Simulation summary

* α-quartz SiO2 (No. 154), substitutional yttrium impurity at the silicon site (YSi), charge -1: r2SCAN meta-GGA Bader charge of O (one atom 3.9 Å from the defect's centre) -1.61 e
* pristine α-Al2O3(0001), surface O atom (bonded to 2 Al, and to Mo of the adsorbate; 0.4 Å above the adsorbate-free surface's top heavy atom) beside reacted MoF6 (split into F4Mo (on Al and O) and 2 × F (on Al)), coverage 0.73 per nm²: r2SCAN on r2SCAN+rVV10 geometries (remark: other products may be lower) Bader charge of O (ground state) -1.21 e
* monoclinic HfO2 (P21/c), interstitial Ag, charge +3, atom: O with 1 Ag at 1.97 Å and 3 Hf at 2.16 to 2.25 Å, 2.0 Å from the defect: r2SCAN meta-GGA Bader charge of O (ground state) -1.13 e, change in the Bader charge of O (from the perfect crystal) 0.16 e